First-principles data

ωB97M-V//ωB97X-D3(BJ) run on the gas-phase dissociative ionization e⁻ + GaMe3(AsH3) → GaMe2(AsH3)⁺ + CH3 + 2 e⁻ (remark: not checked against measurements) finished: thermochemical reaction threshold ΔE(0 K) = 8.51 eV
harmonic transition-state theory on r2SCAN+rVV10//rev-vdW-DF2 run on CN* dissociation to C* and N* on the Rh(111) surface in the presence of preadsorbed nitrogen (6.0 atoms/nm²), simulation cell of 1.01 nm² in the surface plane (remark: the same calculation in rev-vdW-DF2 missed its lab check on clean surfaces' barriers; the layer rearranges into a lower form than its reference; the layer has a lower arrangement that the search missed; the slab's lower magnetic state isn't used) finished: log10(k_rev/s⁻¹) at 300 °C, per site at unit coverages = -2.1
HSE run on HfO₂ in Pca2₁, Al_Hf center, charge 0, spin 1/2, about C1 symmetry, nucleus: Al with 6 O at 1.91 to 2.01 Å, part of the defect, 1.97 Å from the atom with the most spin (remark: a lower, rearranged state exists; the electron may be partly the host's own; the isotropic part lacks core polarization) finished: isotropic hyperfine parameter a for ²⁷Al = -24.7 MHz, ²⁷Al anisotropic hyperfine constant b (A∥ = a + 2b) = 0.93 MHz
r2SCAN+rVV10 run on Ga-doped layered hexagonal Al₀.₇₅Sc₀.₂₅N (16.7% of cation sites, layers held flat), +1% biaxial strain relative to the wurtzite phase's (0001) plane, one Al₂₈Sc₁₂Ga₈N₄₈ SQS cell finished: mean atomic charge of Al from Bader analysis = 2.52 e, mean atomic charge of Ga from Bader analysis = 1.71 e, mean atomic charge of Sc from Bader analysis = 1.86 e, mean atomic charge of N from Bader analysis = -2.22 e